Calculated properties

Task: estimate the HSE06-D3(BJ)//r2SCAN+rVV10 with a CCSD(T) cluster correction result for the etch step (*O)3SiF + COF2(g) → (*O)2SiF2 + *OCOF (COF2 breaking the Si-O back bond) on (101) face of low cristobalite (SiO2) bearing 4.9 F atoms per nm² (periodic slab with a lateral area of 1.63 nm²) (remark: r2SCAN+rVV10 missed its lab check on barriers).
Answer: activation energy Ea with respect to the adsorbed reactant state 2.22 eV, ΔE‡ measured from the separated reactants 1.97 eV, activation energy of the reverse reaction 1.69 eV and largest energy rise from any state to a later one on the reaction profile (overall barrier) 2.22 eV

Q: What does ωB97M-V//r2SCAN+rVV10 give for the reaction Si-H* + SiCl4 → Si-SiCl3* + HCl on silicon (100) surface, 2×1 dimer reconstruction, with one hydrogen atom on each dimer atom (lateral cell area: 1.18 nm²) (remark: r2SCAN+rVV10 missed its lab check on barriers; other bonds change too)?
A: The reaction barrier from the adsorbed state is 2.20 eV, the transition-state energy referenced to the reactants at infinite separation is 1.80 eV and the largest barrier from any local minimum along the path is 2.24 eV.